First-principles data

Formula & Symmetry & Method & Result & observed \\
\hline
CdZnCr$_4$S$_8$ & F-43m, no. 216 & r2SCAN meta-GGA & enthalpy of formation -1.04 eV per atom & - \\
CsCuF$_3$ & I4/mcm, no. 140 & r2SCAN meta-GGA & enthalpy of formation -2.34 eV per atom & - \\
LiTlO & P3m1, no. 156 & HSE06 hybrid DFT & theoretical band-gap energy 1.60 eV & - \\
Ta$_5$Zn$_{18}$ & P-3m1, no. 164 & r2SCAN meta-GGA & net spin moment 0.00 μB per atom & - \\
BaCd$_2$As$_2$ & I4/mmm, no. 139 & HSEsol & cell volume per atom 25.6 Å^3/atom & - \\
CaFe2SiN4 & Pmn21 & r2SCAN meta-GGA & maximum local magnetic moment 3.34 μ_B; magnetization 0.00 T; energetic preference for ferromagnetism over the lowest-lying alternative ordering -511.7 meV per magnetic atom & - \\
MgH$_6$F$_8$ & P-3, no. 147 & r²SCAN+rVV10 & theoretical minimum direct energy gap 8.74 eV & - \\
Na$_4$BaP$_2$ & R-3m, no. 166 & r²SCAN+rVV10 & enthalpy of formation -0.67 eV per atom & - \\
Ca2EuCoO5 & P4mm & r2SCAN meta-GGA & maximum local magnetic moment 6.16 μ_B; magnetization 0.63 T; unsigned degree of spin polarisation at E$_F$ 100 %; energetic preference for ferromagnetism over the lowest-lying alternative ordering 0.0 meV per magnetic atom & - \\
Lu4Ni3O9 & C2/m & HSE06 hybrid DFT & theoretical minimum direct energy gap 3.58 eV & - \\
CoFeO$_2$ & P2$_1$/m, no. 11 & r2SCAN meta-GGA & cell volume per atom 9.4 Å^3/atom & - \\
Mn$_{16}$O$_{31}$ & Fmm2, no. 42 & r²SCAN+U & rigidity modulus 113 GPa; Young's modulus (Y) 290 GPa & - \\
Cs2K2OsO4 & C2/m & r2SCAN meta-GGA & enthalpy of formation -1.42 eV per atom & - \\
Mg2Be2ZrN4 & R-3m & r2SCAN meta-GGA & cell volume per atom 9.4 Å^3/atom & - \\
spinel zinc aluminum selenide & - & HSE06 with spin-orbit coupling & ΔE$_g$ (smallest vertical gap minus band gap, HSE06 with SOC) 0.00 eV; HSE06 band gap reduction due to spin-orbit coupling 0.11 eV & - \\
silver metaborate (AgBO$_2$) & I-42d, no. 122 & r2SCAN meta-GGA & mass density 6.78 g/cm^3; cohesive energy (E$_{coh}$) 5.24 eV per atom & - \\
sodium chromium disulfide (NaCrS$_2$) & P-3m1, no. 164 & r²SCAN+rVV10 & net spin moment 0.00 μB per atom & - \\
rubidium dichloroiodide (RbICl$_2$) & R-3m, no. 166 & DD-r²SCANH with spin-orbit coupling & theoretical band-gap energy 4.30 eV & - \\
La$_3$Al$_2$ & P-3m1, no. 164 & r2SCAN meta-GGA & net spin moment 0.00 μB per atom & - \\
Gd$_4$NH$_4$ & P-3m1, no. 164 & r2SCAN meta-GGA & theoretical band-gap energy 0.00 eV & - \\
CaPdF4 & I4/mcm & HSE06 hybrid DFT & theoretical minimum direct energy gap 3.49 eV; mass density 4.51 g/cm^3; energy relative to the most stable decomposition products -9 meV per atom & density 4.59 g/cm³ (KBrF4 type, pycnometry) \\
TiNi$_2$P$_2$ & P-3m1, no. 164 & r²SCAN+rVV10 & net spin moment 0.00 μB per atom & - \\
NpCo$_2$Al & Fm-3m, no. 225 & r2SCAN meta-GGA & theoretical band-gap energy 0.00 eV & - \\
potassium phosphide (K$_3$P) & P6$_3$cm, no. 185 & HSEsol & enthalpy of formation -0.26 eV per atom & - \\